CrAlGe (space group Fdd2), double counting: fixed, bands: r2scan, kelvin: 600 | r2SCAN+DMFT at 600 K with a fixed double counting, paramagnetic, with an assumed rate for phonons | dc resistivity ρ at T = 600 K (DMFT): 261 micro-ohm cm
Ni₄O₈Tl (space group I4/m, tetragonal), double counting: following, bands: r2scan, kelvin: 600 | r2SCAN+DMFT at 600 K, paramagnetic, with an assumed rate for phonons (remark: with mostly assumed scattering) | dc resistivity ρ at T = 600 K (DMFT): 233 micro-ohm cm | thermopower at 600 K from DMFT: -8 uV/K
CoFe₃Ge₄ (space group R3, rhombohedral), double counting: fixed, bands: r2scan, kelvin: 600 | r2SCAN+DMFT at 600 K with a fixed double counting, paramagnetic, with an assumed rate for phonons | dc resistivity ρ at T = 600 K (DMFT): 317 micro-ohm cm
Fe₅O₈ (space group R3̄m, rhombohedral), double counting: following, bands: pbesol, kelvin: 600 | PBEsol+DMFT at 600 K, paramagnetic, with an assumed rate for phonons | dc resistivity ρ at T = 600 K (DMFT): 706 micro-ohm cm | thermopower at 600 K from DMFT: 26 uV/K
CoFe₃Si₄ (space group P3₁, trigonal), double counting: fixed, bands: r2scan, kelvin: 600 | r2SCAN+DMFT at 600 K with a fixed double counting, paramagnetic, with an assumed rate for phonons | dc resistivity ρ at T = 600 K (DMFT): 393 micro-ohm cm | thermopower S (DMFT, PM phase, 600 K): -23 uV/K
AsFe₂Mn₂Se₂ (space group P2₁/m, monoclinic), double counting: fixed, bands: r2scan, kelvin: 600 | r2SCAN+DMFT at 600 K with a fixed double counting, paramagnetic, with an assumed rate for phonons | dc resistivity ρ at T = 600 K (DMFT): 519 micro-ohm cm | thermopower S (DMFT, PM phase, 600 K): -25 uV/K
GeMn₂Ti (space group Fm3̄m, cubic), double counting: fixed, bands: r2scan, kelvin: 600 | r2SCAN+DMFT at 600 K with a fixed double counting, paramagnetic, with an assumed rate for phonons | dc resistivity ρ at T = 600 K (DMFT): 142 micro-ohm cm
Al₁₀Fe₂₁Ta₉ (space group P4/mmm, tetragonal) | r2SCAN+DMFT at 600 K with a fixed double counting, paramagnetic, with an assumed rate for phonons | dc resistivity ρ at T = 600 K (DMFT): 2365 micro-ohm cm
FeCo3 (space group Fm-3m) | r2SCAN+DMFT at 600 K with a fixed double counting, paramagnetic, with an assumed rate for phonons | dc resistivity ρ at T = 600 K (DMFT): 56 micro-ohm cm | thermopower S (DMFT, PM phase, 600 K): 4 uV/K
BCoNi (space group Fmmm, orthorhombic), double counting: fixed, bands: r2scan, kelvin: 600 | r2SCAN+DMFT at 600 K with a fixed double counting, paramagnetic, with an assumed rate for phonons (remark: with mostly assumed scattering) | dc resistivity ρ at T = 600 K (DMFT): 53 micro-ohm cm
CoGeLu (space group P6̄2m, hexagonal), double counting: fixed, bands: r2scan, kelvin: 600 | r2SCAN+DMFT at 600 K with a fixed double counting, paramagnetic, with an assumed rate for phonons (remark: with mostly assumed scattering) | dc resistivity ρ at T = 600 K (DMFT): 90 micro-ohm cm
LiNi₇O₈ (space group Fm3̄m, cubic) | r2SCAN+DMFT at 600 K, paramagnetic, with an assumed rate for phonons | dc resistivity ρ at T = 600 K (DMFT): 380 micro-ohm cm
FeGeMg (space group P4/nmm, tetragonal), double counting: fixed, bands: r2scan, kelvin: 600 | r2SCAN+DMFT at 600 K with a fixed double counting, paramagnetic, with an assumed rate for phonons | dc resistivity ρ at T = 600 K (DMFT): 258 micro-ohm cm
Ca₄Mn₈Na₄Sb₅Sn₃ (space group P4mm, tetragonal) | r2SCAN+DMFT at 600 K with a fixed double counting, paramagnetic, with an assumed rate for phonons | dc resistivity ρ at T = 600 K (DMFT): 1397 micro-ohm cm | thermopower S (DMFT, PM phase, 600 K): -30 uV/K